r2SCAN+rVV10 predicts that restructured amorphous InGaZnO4 bearing OH groups, of which 3.4 per nm² have been replaced with chlorine (1.16 nm² slab cell) (remark: a rebuilt layer, which a real surface needn't reach; from a provisional projection; one patch of a glass that a learned potential made) has an average Zn-O back-bond ICOHP before surface modification (bonds that stay intact, surface Zn that receives 1 added Cl) of -1.65 eV and an average Zn-O back-bond ICOHP after surface modification (unbroken bonds, surface Zn with 1 added Cl) of -1.78 eV.